## RhAgTe4 (space group No. 10)
MS0 results
density of states within about 0.4 eV of the Fermi energy: 0.336 states/eV per atom

## YZrSe3 (space group No. 11)
PET-MAD-S 1.6 (machine-learned potential) results
atomic volume: 24 A^3/atom